First-principles data

According to MACE-MPA-0 (machine-learned potential), Mn2Fe3Ni5 in P2/m (ε_biax = -3% in the (001) plane) has an energy relative to the unstrained structure of 18.71 meV per atom and a half-trace of the in-plane stress tensor (compression negative) of -8.956 GPa. At the MACE-MPA-0 (machine-learned potential) level, ordered TiNiGe0.5Si1.5 in Pm (+1% [100] uniaxial strain) shows an energy relative to the unstrained structure of 0.532 meV per atom and a uniaxial stress (tension positive) of 1.226 GPa. At the r²SCAN level, anatase-type ZrO2 in I41/amd (-1.5% uniaxial strain along [001]) shows an energy relative to the unstrained structure of 1.553 meV per atom and a uniaxial stress (tension positive) of -2.059 GPa. At the MACE-MPA-0 (machine-learned potential) level, Hf2Au3Ga3 in Amm2 (-2.4% axial strain along [001] at fixed cross-section) shows an energy relative to the unstrained structure of 4.445 meV per atom and a uniaxial stress (tension positive) of -3.638 GPa. At the MACE-MPA-0 (machine-learned potential) level, a sheet of PdTa2S3Se3 (+1.2% uniaxial strain in its plane, at right angles to a shortest lattice vector) shows an energy relative to the unstrained structure of 1.336 meV per atom and a uniaxial stress as force per unit width (positive for tension) of 1.022 N/m. At the PET-OMAD-S (machine-learned potential) level, PtPd3Ni2Si3 in Amm2 (+1% [001] uniaxial strain) shows an energy relative to the unstrained structure of 0.491 meV per atom and a uniaxial stress (tension positive) of 1.256 GPa. According to PET-OMAD-S (machine-learned potential), Si2VMo2N5 in R3m (+1.5% [0001] uniaxial strain) has an energy relative to the unstrained structure of 2.720 meV per atom and a uniaxial stress (tension positive) of 6.918 GPa. At the SevenNet-0 (machine-learned potential) level, InGa5N6 in Cm (+1% (001) biaxial strain, out-of-plane dimension fixed) shows an energy relative to the unstrained structure of 2.916 meV per atom and a half-trace of the in-plane stress tensor (compression negative) of 3.691 GPa. According to PET-OMAD-S (machine-learned potential), ordered Pb2Hf0.5Zr0.5SnO6 in Amm2 (ε_biax = +0.5% in the (100) plane) has an energy relative to the unstrained structure of 0.562 meV per atom and a half-trace of the in-plane stress tensor (compression negative) of 1.278 GPa. According to revTPSS, PtNi4Zn5 in C2/m (+3% [100] uniaxial strain) (remark: doubtful: it includes the strain energy of another functional's geometry) has an energy relative to the unstrained structure of 5.075 meV per atom. According to rigid-ion Morse (force field), ordered BaZr0.5Ti0.5O3 in P4/mmm (-2.4% (110) biaxial strain, out-of-plane dimension fixed) has an energy relative to the unstrained structure of 21.56 meV per atom and a half-trace of the in-plane stress tensor (compression negative) of -11.24 GPa. At the GFN1-xTB (tight binding) level, ordered Ge0.625Si0.375 in P3m1 (-0.5% [11-20] uniaxial strain) shows an energy relative to the unstrained structure of 0.196 meV per atom and a uniaxial stress (tension positive) of -0.531 GPa.